compound & space group & system & functional & remark & result \\
\hline
CrF6Si & No. 2 & (10-1) surface plane, terminated by F over F and F & r2SCAN+U & - & surface energy 0.35 J/m2 \\
m-HfO2 & - & complex of S at the O position and a Hf vacancy defect & PBE0 & S_O–v_Hf(0) can rearrange into a lower defect; S_O–v_Hf can rearrange into a lower defect; the host may rearrange around v_Hf(0) & binding energy (positive if they attract) (S_O(0) + v_Hf(0) → S_O–v_Hf(0)) 7.25 eV \\
Ni(VO)2(PO4)2·4H2O & I4/m & neutral O vacancy, site 8h at 0.2 0.74 0, O-rich & r2SCAN+U & - & formation energy 3.79 eV \\
orthorhombic perovskite CrO3Yb & - & (100) surface plane, terminated by 2 O over Yb & r2SCAN & - & surface energy 1.71 J/m2 \\
AlF9Sc2 & No. 164 & (10-10) surface plane, terminated by a half-occupied layer of F over F, from the bulk band edges & HSE06 & - & ionization potential 11.88 eV \\
Al4O7Sn & No. 31 & Sn-on-Al antisite, Wyckoff position 4b at (0.24, 0.67, 0.01), most favourable chemical potential limit for the defect & r2SCAN with HSE06 band edges & - & formation energy with Fermi level in mid gap 1.54 eV \\
CrO3 & No. 40 & O vacancy defect, at (0.25, 0.28, 0.13) on the 4b Wyckoff position & HSE06 & further charges may be stable & transition level above valence band (+2/+1) 0.84 eV; transition level below conduction band (+2/+1) 2.58 eV \\
thortveitite-type Ge2In2O7 & No. 12 & (010) surface plane, terminated by In over 2 O, from the bulk band edges & r2SCAN & - & ionization potential 7.58 eV \\